Calculated properties

Calculations on Sc2Ir5Sn in Pbam, no. 55 with r2SCAN meta-GGA yield a single-crystal elastic constant C11 of 398 GPa, a single-crystal elastic constant C12 of 133 GPa, a single-crystal elastic constant C13 of 171 GPa, a single-crystal elastic constant C22 of 384 GPa, a single-crystal elastic constant C23 of 158 GPa and a single-crystal elastic constant C33 of 345 GPa.